Calculated properties

Crystal & System & Method & Remark & Result \\
\hline
beta-silicon nitride & zinc-for-silicon substitution (ZnSi), charge -1, spin 1/2, about Cs symmetry, nucleus: N with 3 Si at 1.73 to 1.77 Å, 2.85 Å from the atom with the most spin, mean of 2 alike & HSE06 & - & ¹⁴N Fermi contact hyperfine constant 4.99 MHz; ¹⁴N dipolar HFCC A$_{dip}$ (A∥ = A$_{iso}$ + 2A_dip) 4.13 MHz; ¹⁴N NQCC -1.65 MHz; quadrupolar asymmetry parameter η$_{Q}$ 0.09; net unpaired spin inside the atomic Voronoi polyhedron 0.070 electrons; N$_{s}$↑ − N$_{s}$↓ in the atom's PAW sphere 0.003 electrons \\
CH$_{2}$CHC* dissociation to CH$_{2}$CC* + H* at the (211) surface of iridium & - & r2SCAN+rVV10//rev-vdW-DF2 & not checked against measurements & surface reaction energy ΔE, each adsorbate in its own cell -0.50 eV \\
Pca2₁ HfO$_{2}$ with 3.12% Sr on cation sites, compensated by vacancies on 1.56% of O sites & clamped to the polar phase's (001) plane at -2% biaxial strain, in its own lowest orientation, one quasi-random Hf31SrO63 cell & r2SCAN+rVV10 & - & volume per cation 33.28 Å³; σ$_{∥}$ (mean in-plane stress, tensile positive) -0.9 GPa \\
single sulfur atom on a suspended graphene membrane with one carbon atom missing & at the transition state for passing through & r2SCAN+rVV10 & - & highest harmonic normal-mode frequency of the guest with all host atoms fixed 738 cm⁻¹; guest harmonic frequency ω (mode 2 in descending order, sheet held rigid) 735 cm⁻¹; harmonic wavenumber of the guest with the sheet held still (3rd highest mode, negative if imaginary) -405 cm-1 \\